| Compound | Space group | Method | Result |
|---|---|---|---|
| InB3P2Sb2 | P-4m2 | AM05 | N(E) within ~0.2 eV of EF 0.049 states/eV per atom |
| Zn3GaO4 | I-42m | r²SCAN+rVV10 | N(E) within ~0.2 eV of EF 0.096 states/eV per atom |
| V3Re | Fm-3m | DFT-LDA | N(E) within ~0.2 eV of EF 0.863 states/eV per atom; average vF 5.147 10⁵ m/s |
| Ta3ZrW2 | P4/mmm | r²SCAN+SOC | N(E) within ~0.2 eV of EF 0.909 states/eV per atom |